Q: What does r2SCAN give for Mn at the (21-31) twin interface of hcp Ru (substituting on the most compressed Ru site, one solute atom per 0.93 nm²) (remark: this method missed its lab check)?
A: The E_seg relative to a substitutional site in bulk Ru (negative if bound) is -0.13 eV.